DFT results

At the DFT (PBEsol) level, CaBeZn2O4 [I-42m] shows an average electron effective mass of 0.30 mₑ.
According to HISS, CdZn4Te5 [R3m] has an average electron effective mass of 0.12 mₑ.
According to MS-B86bl, TiSi3C4 [P3m1] has an average electron effective mass of 1.01 mₑ.
At the HSE06 hybrid DFT level, Zn2AlNO2 [Cmc21] shows an average electron effective mass of 0.29 mₑ.
According to r2SCAN meta-GGA, In3GaAl2P6 [Pmm2] (remark: doubtful) has an average electron effective mass of 0.36 mₑ.
According to DFT (PBEsol), GaAl3As3Bi [Pmm2] has an average electron effective mass of 0.05 mₑ.
According to DFT (PBEsol), BaBeGeO4 [Cm] has an average electron effective mass of 0.46 mₑ.
According to r²SCAN+D3(BJ), TaNb2S6H3 [Cm] (remark: doubtful) has an average electron effective mass of 1.01 mₑ.
According to r2SCAN meta-GGA, Sc2WN4 [Fddd] has an average electron effective mass of 0.40 mₑ.
According to TASK, LiAsSe2 [R3m] has an average electron effective mass of 0.22 mₑ.
According to r²SCAN+rVV10, MgHg2S3 [P3m1] has an average electron effective mass of 0.08 mₑ.
At the HISS level, BaAl2PbO6 [R-3] shows an average electron effective mass of 0.51 mₑ.
At the r2SCAN meta-GGA level, CaB2TiO6 [R-3c] (remark: doubtful) shows an average electron effective mass of 4.22 mₑ.
At the DFT (PBEsol) level, Ba3Be3AsP2H3 [R3] shows an average electron effective mass of 1.55 mₑ.
At the DFT (PBEsol) level, AgH3N3C3O3Cl [R3m] (remark: doubtful) shows an average electron effective mass of 3.32 mₑ.
According to optB88-vdW, CsAlSe2 [C2/c] has an average electron effective mass of 0.27 mₑ.
At the HSE06 hybrid DFT level, MgZnIn2F6 [Fm-3m] shows an average electron effective mass of 0.43 mₑ.
At the r²SCAN+D3(BJ)-ATM level, In2Si2S3O3 [P1] shows an average electron effective mass of 0.53 mₑ.
At the r2SCAN meta-GGA level, BaPbBO3Br [P3] (remark: doubtful) shows an average electron effective mass of 1.31 mₑ.
At the DFT (PBEsol) level, KRb3AuICl2 [Pm] shows an average electron effective mass of 0.72 mₑ.
According to HSE06+D3(BJ), VBrCl [P3m1] (remark: not the ground state) has an average electron effective mass of 0.84 mₑ.
At the r²SCAN+D3(BJ)-ATM level, Ba2ScO3F [P4/nmm] shows an average electron effective mass of 0.63 mₑ.
At the DFT-LDA level, ZrTiN2O [C2/m] (remark: doubtful) shows an average electron effective mass of 0.89 mₑ.
According to r2SCAN meta-GGA, Sn2Ge3S2Te3 [Cm] has an average electron effective mass of 0.20 mₑ.